We ran MACE-MPA-0 (machine-learned potential) on V8Cr (100) (space group I4/mmm) (t_film = 4.4 Å) and found that its surface energy γ is 2.84 J m-2.
We ran optB86b-vdW on TiBi2 (101) (space group I4/mcm) (t_film = 4.5 Å) (remark: doubtful: it includes the strain energy of another functional's geometry) and found that its surface energy γ is 0.84 J m-2.
When the (10-10) surface of RuIr3 (space group R-3m) (7.8 Å film) is calculated with BLYP (remark: doubtful: it includes the strain energy of another functional's geometry), the surface energy γ is 2.27 J m-2.
We ran HSEsol+SOC on BaPd2Ga (11-20) (space group R-3m) (t_film = 4.4 Å) (remark: doubtful: it includes the strain energy of another functional's geometry) and found that its surface energy γ is 0.97 J m-2.